{"formula": "Ti2AgAl8", "sg": "P4/mmm", "xc": "DFT (r2SCAN)", "resistivity at 300 K [μΩ cm]": 25.9}
{"formula": "monoclinic PdTeSe", "sg": "P21/m", "xc": "DFT (PBEsol)", "resistivity at 300 K [μΩ cm]": 20.5}
{"formula": "hexagonal ScVB4", "sg": "P6/mmm", "xc": "DFT (PBEsol)", "resistivity at 300 K [μΩ cm]": 10.2}
{"formula": "rhombohedral Ca2RhZn3", "sg": "R-3m", "xc": "DFT (PBEsol)", "resistivity at 300 K [μΩ cm]": 24.5}
{"formula": "hexagonal Ti6Si2P", "sg": "P-62m", "xc": "DFT (PBEsol)", "resistivity at 300 K [μΩ cm]": 28.6}
{"formula": "monoclinic La2In3Sn", "sg": "Cm", "xc": "DFT (PBEsol)", "resistivity at 300 K [μΩ cm]": 67.7}
{"formula": "LaNi2Ge", "sg": "R-3m", "xc": "DFT (r2SCAN)", "resistivity at 300 K [μΩ cm]": 18.9}
{"formula": "TiTa4", "sg": "R-3m", "xc": "DFT (PBEsol)", "resistivity at 300 K [μΩ cm]": 39.4}
{"formula": "Mo3Rh2Pt", "sg": "P4/mmm", "case": "on the lattice of V3Rh2Pt", "xc": "DFT (PBEsol)", "resistivity at 300 K [μΩ cm]": 9.6}
{"formula": "orthorhombic Ta2TiN3", "sg": "Amm2", "xc": "DFT (r2SCAN)", "resistivity at 300 K [μΩ cm]": 45.5}
{"formula": "YPt2Zn3", "sg": "Imm2", "xc": "DFT (PBEsol)", "resistivity at 300 K [μΩ cm]": 31.0}
{"formula": "orthorhombic V3Rh5", "sg": "Amm2", "xc": "DFT (PBEsol)", "resistivity at 300 K [μΩ cm]": 43.2}
{"formula": "trigonal PdNiAgIn2", "sg": "P3m1", "case": "at 12 GPa", "xc": "DFT (PBEsol)", "resistivity at 300 K [μΩ cm]": 8.4}
{"formula": "Pd3Al", "sg": "P4/mbm", "xc": "DFT (PBEsol)", "resistivity at 300 K [μΩ cm]": 12.3}
{"formula": "trigonal Co2Si3", "sg": "P-3m1", "xc": "DFT (PBEsol)", "resistivity at 300 K [μΩ cm]": 22.9}
{"formula": "tetragonal W2Ag2CuAl3", "sg": "P4mm", "xc": "DFT (PBEsol)", "resistivity at 300 K [μΩ cm]": 48.2}
{"formula": "tetragonal ZrCu2Si2", "sg": "I4/mmm", "xc": "DFT (r2SCAN)", "resistivity at 300 K [μΩ cm]": 25.9}
{"formula": "tetragonal HfTiSb", "sg": "P4/nmm", "xc": "DFT (PBEsol)", "resistivity at 300 K [μΩ cm]": 22.3}
{"formula": "rhombohedral LaLuSbTe", "sg": "R3m", "xc": "DFT (r2SCAN)", "resistivity at 300 K [μΩ cm]": 22.4}
{"formula": "trigonal AgCuAl4", "sg": "P3m1", "xc": "DFT (r2SCAN)", "resistivity at 300 K [μΩ cm]": 5.2}
{"formula": "hexagonal YZr2B6", "sg": "P6/mmm", "xc": "DFT (PBEsol)", "resistivity at 300 K [μΩ cm]": 7.3}
{"formula": "orthorhombic Ca2IrPtN2", "sg": "Pmmm", "xc": "DFT (PBEsol)", "remark": "doubtful", "resistivity at 300 K [μΩ cm]": 5.0}
{"formula": "tetragonal LaZr2Ir2", "sg": "I4/mmm", "xc": "DFT (r2SCAN)", "resistivity at 300 K [μΩ cm]": 36.7}
{"formula": "orthorhombic V2Ag", "sg": "Fmmm", "xc": "DFT (PBEsol)", "resistivity at 300 K [μΩ cm]": 29.6}
{"formula": "LaRu2RhB2", "sg": "Cmmm", "case": "on the lattice of YRu2RhB2", "xc": "DFT (r2SCAN)", "resistivity at 300 K [μΩ cm]": 22.6}
{"formula": "MgCo6P4", "sg": "P-6m2", "xc": "DFT (r2SCAN)", "resistivity at 300 K [μΩ cm]": 63.5}
{"formula": "TiIrCu2", "sg": "P4/mmm", "xc": "DFT (r2SCAN)", "resistivity at 300 K [μΩ cm]": 32.2}
{"formula": "rhombohedral BaCu2Al", "sg": "R-3m", "xc": "DFT (PBEsol)", "resistivity at 300 K [μΩ cm]": 18.1}
{"formula": "TiW2", "sg": "Fd-3m", "xc": "DFT (r2SCAN)", "resistivity at 300 K [μΩ cm]": 11.5}
{"formula": "Zn2NiSi", "sg": "P63/mmc", "xc": "DFT (PBEsol)", "resistivity at 300 K [μΩ cm]": 11.0}
{"formula": "tetragonal LaRuRh2B", "sg": "P4/mmm", "case": "on the lattice of ScRuRh2B", "xc": "DFT (r2SCAN)", "resistivity at 300 K [μΩ cm]": 13.4}
{"formula": "hexagonal Ti3Cu4Ga2", "sg": "P-62m", "xc": "DFT (PBEsol)", "resistivity at 300 K [μΩ cm]": 49.3}